Computed values

r2SCAN on HSE06 geometries predicts that Mg on Si's site in diamond cubic Si (Fd-3m) (charge 0, spin 1, about C3v symmetry, nucleus: Mg with 4 Si at 2.49 to 2.61 Å, part of the defect, 2.58 Å from the atom with the most spin) has a net spin on the atom (in its Voronoi cell) of 0.202 electrons. DD-PBE0 on HSE06 geometries gives a Mn-for-Hf substitution (MnHf) in monoclinic hafnia (charge -1, spin 2, about C1 symmetry, nucleus: Hf with 7 O at 2.04 to 2.25 Å, 3.1 Å from the atom with the most spin) a net spin on the atom (in its Voronoi cell) of 0.003 electrons. DD-PBE0 on HSE06 geometries predicts that Fe on Si's site in 4H-SiC (P63mc) (4H polytype, charge -2, spin 2, on the hexagonal site of Si, about Cs symmetry, nucleus: Si with 4 C at 1.82 to 1.91 Å, 3.07 Å from the atom with the most spin, mean of 3 alike) (remark: sensitive to the k-mesh) has a net spin on the atom (in its Voronoi cell) of 0.024 electrons. DD-PBE0 on HSE06 geometries gives an interstitial F atom adjacent to an interstitial F atom (Fᵢ–Fᵢ) in alpha-quartz silicon dioxide (P3₂21) (charge -1, spin 1/2, about C1 symmetry, nucleus: Si with 4 O at 1.60 to 1.63 Å, 3.44 Å from the atom with the most spin) (remark: this charge is never the stable one; HSE06, which gave the structure, may spread the hole too far) a net spin on the atom (in its Voronoi cell) of 0.002 electrons.